{"formula": "Tl2PbZrS4", "sg": "C2/c", "xc": "r2SCAN+rVV10", "gap slope with pressure [meV/GPa]": -52.4, "calculated gap slope with log volume [eV]": 2.54, "calculated least direct gap slope with log volume [eV]": 2.84, "hydrostatic bulk modulus [GPa]": 48.5}